Computed values

r²SCAN+rVV10 run on Pca2_1 ZrO2 (111) slab in vacuum (5 cation layers), bulk P ∥ c, 1×2 cell, 3 × [F⁻(ads) on the +P face, substitutional F_O on the −P face] per 92 Å² cell (remark: not checked against measurements; includes the effect of the field from its faces' net charge) finished: excess stress per surface in the direction of the 7.17 Å cell edge (positive values tensile) = 4.88 N/m, excess in-plane normal force per unit width per face perpendicular to the 7.17 Å cell edge (positive in tension) = 3.22 N/m, magnitude of the excess shear stress per face along the 7.17 Å cell edge = 0.19 N/m
r²SCAN run on Si (Fd-3m) doped with 1.56 at.% substitutional Al (7.7×10²⁰ cm⁻³), without spin-orbit coupling, periodic arrangement of neutral dopant atoms, undoped bulk r2SCAN cell dimensions (remark: not checked against measurements) finished: ratio of free-hole concentration to dopant concentration = 1
r²SCAN run on tetragonal HfCo2Si2 [No. 139] finished: a-axis length = 3.699 Å, c-axis length = 9.548 Å
r²SCAN-D4/SMD//B3LYP-D4 run on Si-O bond breaking by OH⁻(aq) in SiO2 modeled as a Si(OH)3-OSi(OH)3 cluster, 2 additional explicit water molecules, 1 M etchant, associative mechanism (remark: this method missed its lab check) finished: maximum Gibbs energy rise from the reactants or any minimum to a later transition state at 25 °C = 47.2 kJ/mol, base-10 logarithm of the per-bond Eyring rate in s⁻¹ at 25 °C and an etchant concentration of 1 mol L⁻¹ = 4.5
ωB97M(2)//PBE0-D3(BJ) run on gas-phase reaction SiCl3CH3 → SiCl2CH3 + Cl (remark: not checked against measurements) finished: reaction enthalpy at 298 K = 470.9 kJ/mol
rev-vdW-DF2 on r²SCAN+rVV10 geometries run on one molecule of HCl on freestanding holey graphene with one carbon hexagon removed and the 6 C atoms bordering the hole exchanged for O (remark: r2SCAN+rVV10 missed its lab check on the few such cases measured; partly strain, at r2SCAN+rVV10's lattice constant) finished: potential energy at the permeation saddle point relative to infinite gas–sheet separation = 0.55 eV, permeation barrier from the physisorbed state = 0.82 eV
r²SCAN+rVV10 run on SiMe3Cl adsorbed on dried amorphous SiO2, with strained, exposed Si and 1.4 free OH per nm², coverage 0.69 per nm², intact (remark: this method missed its lab check; one small patch, and a learned potential made the glass; the surface is metastable, as it has a lower form) finished: E_ads (negative for stable adsorption) = -0.69 eV
LAK ΔSCF on r²SCAN geometries run on InGaZnO4 (amorphous, quench rate = 270 K/ps), Zn atom (with a share of the trapped electrons; neighbours O at 1.91, 1.94 and 1.94 Å; nearest metal Zn at 2.42 Å; 3.64 Å from the defect) at interstitial H (charge -1; as a hydroxyl; nearest metals In at 2.7 Å, In at 2.8 Å, Ga at 3.2 Å, In at 3.5 Å and Zn at 3.5 Å) (remark: not checked against measurements; a learned potential made the glass; it may ionize in a larger cell; metals trap two of the electrons, and in HSE06 such forms are almost never as stable as charge +1; without the cell's charged background, about 0.2 eV higher per unit of positive charge) finished: zinc 2p core-level binding energy minus its mean value in the film without defects = -0.72 eV